| Crystal | Space group | Theory | Result |
|---|---|---|---|
| C13H14O2 | P21 | r2SCAN+rVV10 shifted to the HSE06 gap | refractive index at 589 nm (at 25° from c) 1.73; refractive index at 589 nm (along b) 1.74; refractive index at 589 nm (at 42° from a) 2.09 |
| Cs2RbAlAs2 | Ibam | r2SCAN+rVV10 shifted to the HSE06 gap | refractive index at 589 nm (along a) 3.19; refractive index at 589 nm (along b) 2.88; refractive index at 589 nm (along c) 2.95 |
| K2Li2S4U | C2/m | r2SCAN shifted to the HSE06 gap | refractive index at 589 nm (along c) 1.98; refractive index at 589 nm (perpendicular to the bc plane) 2.06; refractive index at 589 nm (along b) 2.21 |
| CrO6SrTe | P312 | r2SCAN shifted to the HSE06 gap | refractive index at 589 nm (across c) 2.02; refractive index at 589 nm (along c) 1.89 |
| Ca2InS4 | P-1 | r2SCAN shifted to the HSE06 gap | refractive index at 589 nm (at 27° from b) 2.40; refractive index at 589 nm (at 13° from a) 2.43; refractive index at 589 nm (at 23° from c) 2.44 |
| YNbRh2Bi2 | Pmn21 | r2SCAN shifted to the HSE06 gap | refractive index at 589 nm (along a) 5.96; refractive index at 589 nm (along b) 5.78; refractive index at 589 nm (along c) 5.89 |
| Br10ORb3Re2 | I4/mmm | r2SCAN+rVV10 shifted to the HSE06 gap | refractive index at 589 nm (across c) 2.27; refractive index at 589 nm (along c) 2.99 |
| C6H13NO2 | P1 | r2SCAN+rVV10 shifted to the HSE06 gap | refractive index at 589 nm (at 30° from c) 1.54; refractive index at 589 nm (at 18° from b) 1.59; refractive index at 589 nm (at 24° from a) 1.63 |
| C6H21BN3P | Cc | r2SCAN+rVV10 shifted to the HSE06 gap | refractive index at 589 nm (along b) 1.60; refractive index at 589 nm (at 6° from c) 1.61; refractive index at 589 nm (nearly perpendicular to the bc plane) 1.62 |
| YMgCrS4 | Imma | r2SCAN shifted to the HSE06 gap | refractive index at 589 nm (along a) 2.68; refractive index at 589 nm (along b) 2.60; refractive index at 589 nm (along c) 2.60 |
| KCo(CO3)(PO4) | P-1 | r2SCAN+U shifted to the HSE06 gap | refractive index at 589 nm (at 20° from a) 2.00; refractive index at 589 nm (at 34° from b) 2.29; refractive index at 589 nm (at 41° from c) 2.38 |
| hexagonal InGaO3 | P63/mmc | r2SCAN shifted to the HSE06 gap | refractive index at 589 nm (across c) 1.98; refractive index at 589 nm (along c) 1.97 |
| BaO4SiSr | P212121 | r2SCAN shifted to the HSE06 gap | refractive index at 589 nm (along a) 1.78; refractive index at 589 nm (along b) 1.81; refractive index at 589 nm (along c) 1.79 |
| Cd2GeP4Sn | I-4 | r2SCAN shifted to the HSE06 gap | refractive index at 589 nm (across c) 3.76; refractive index at 589 nm (along c) 3.80 |
| alpha-CrO4P | - | r2SCAN+U shifted to the HSE06 gap | refractive index at 589 nm (along a) 1.75; refractive index at 589 nm (along b) 1.83; refractive index at 589 nm (along c) 1.80 |
| BrGeI2Rb | Cm | r2SCAN+rVV10 shifted to the HSE06 gap | refractive index at 589 nm (along c) 2.49; refractive index at 589 nm (perpendicular to the bc plane) 3.35; refractive index at 589 nm (along b) 3.48 |
| Ba2Mn2O5 | Pbam | r2SCAN+U shifted to the HSE06 gap | refractive index at 589 nm (along a) 2.38; refractive index at 589 nm (along b) 2.39; refractive index at 589 nm (along c) 2.34 |
| Na4Sc3Se8V | R-3m | r2SCAN shifted to the HSE06 gap | refractive index at 589 nm (across c) 2.77; refractive index at 589 nm (along c) 2.49 |
| Ag2Br8Pu | C2/m | r2SCAN+rVV10 shifted to the HSE06 gap | refractive index at 589 nm (at 33° from c) 1.63; refractive index at 589 nm (along b) 2.06; refractive index at 589 nm (at 55° from a) 2.66 |
| CaCrO7P2 | P-1 | r2SCAN+U shifted to the HSE06 gap | refractive index at 589 nm (at 22° from c) 1.65; refractive index at 589 nm (at 11° from a) 1.67; refractive index at 589 nm (at 10° from b) 1.68 |
| Cr2HoKO8 | P-3m1 | r2SCAN shifted to the HSE06 gap | refractive index at 589 nm (across c) 1.98; refractive index at 589 nm (along c) 2.01 |
| B2O9S2 | C2 | r2SCAN+rVV10 shifted to the HSE06 gap | refractive index at 589 nm (at 3° from a) 1.62; refractive index at 589 nm (along b) 1.63; refractive index at 589 nm (nearly perpendicular to the ab plane) 1.65 |
| Br5CsPbRb2 | Immm | r2SCAN shifted to the HSE06 gap+SOC | refractive index at 589 nm (along a) 2.10; refractive index at 589 nm (along b) 1.85; refractive index at 589 nm (along c) 1.87 |
| AgOP2Y2 | C2/m | r2SCAN shifted to the HSE06 gap | refractive index at 589 nm (along b) 3.37; refractive index at 589 nm (at 30° from a) 4.01; refractive index at 589 nm (at 15° from c) 4.09 |
| CuF6Ta | C2/m | r2SCAN+rVV10 shifted to the HSE06 gap | refractive index at 589 nm (along b) 1.61; refractive index at 589 nm (at 46° from c) 1.73; refractive index at 589 nm (at 41° from a) 1.84 |
| C15H10BrFO2S | P-1 | r2SCAN+rVV10 shifted to the HSE06 gap | refractive index at 589 nm (at 25° from b) 1.63; refractive index at 589 nm (at 42° from a) 1.96; refractive index at 589 nm (at 26° from c) 2.29 |
| La6O12W | R-3 | r2SCAN shifted to the HSE06 gap | refractive index at 589 nm (across c) 2.11; refractive index at 589 nm (along c) 2.07 |
| Br5K3Mg | I4/mcm | r2SCAN+rVV10 shifted to the HSE06 gap | refractive index at 589 nm (across c) 1.71; refractive index at 589 nm (along c) 1.72 |
| AsK2P2 | Fmmm | r2SCAN+rVV10 shifted to the HSE06 gap | refractive index at 589 nm (along a) 2.51; refractive index at 589 nm (along b) 1.94; refractive index at 589 nm (along c) 4.47 |
| K2PbNpCl8 | P2/m | r2SCAN+rVV10 shifted to the HSE06 gap | refractive index at 589 nm (at 14° from c) 1.91; refractive index at 589 nm (at 15° from a) 1.98; refractive index at 589 nm (along b) 2.01 |
| B4Fe3O12Y | P3121 | r2SCAN+U shifted to the HSE06 gap | refractive index at 589 nm (across c) 2.01; refractive index at 589 nm (along c) 1.92 |
| ZnSb2H4F16 | P-1 | r2SCAN+rVV10 shifted to the HSE06 gap | refractive index at 589 nm (at 36° from b) 1.43; refractive index at 589 nm (at 29° from a) 1.44; refractive index at 589 nm (at 18° from c) 1.46 |